compound & case & method & remark & log10(reaction probability per collision from the gas) at 300 °C, site blocking by the layer ignored \\
\hline
Ru(acac)3* ⟶ Ru(CH3C(O)CHC(CH2)O)(acac)2* + H* over Ru(0001) at a precoverage of 5.0 CH3 nm⁻² & 1.59 nm² cell, acac: acetylacetonate & harmonic transition-state theory on r²SCAN+rVV10//rev-vdW-DF2 & the same calculation in rev-vdW-DF2 missed its lab check on clean surfaces' barriers; any barrier to entering the layer is left out; may be too fast, as any rise to the separated fragments isn't counted & 0.0 \\
elementary step WOF4* → WOF3* + F* on tetragonal WSi2(112) (Si termination) with N(CH3)2 pre-adsorbed at 3.2 per nm² & 1.24 nm² cell & harmonic transition-state theory on r²SCAN+rVV10//rev-vdW-DF2 & the same calculation in rev-vdW-DF2 missed its lab check on clean surfaces' barriers; any barrier to entering the layer is left out; DFT didn't follow the whole path; may be too fast, as any rise to the separated fragments isn't counted & -1.2 \\
*Si2H6 → *SiH3SiH2 + *H on Mo(321) predosed with fluorine to 10.8 atoms nm⁻² & 1.11 nm² cell & harmonic transition-state theory on rev-vdW-DF2 & this method missed its lab check on clean surfaces' barriers; the saddle is mainly another motion than the bond's breaking & 0.0 \\
adsorbed AlH(CH3)2 splitting into adsorbed AlH(CH3) and adsorbed CH3 on the Al-terminated (110) facet of Al3Ta, precovered with 8.6 CH3O nm⁻² & 1.4 nm² cell & harmonic transition-state theory on rev-vdW-DF2 & this method missed its lab check on clean surfaces' barriers; the layer has a lower arrangement that the search missed; the surface itself rearranges; the layer rearranges into a higher form than its reference, and a lower one may exist; only an estimate, as no saddle converged & -13.1 \\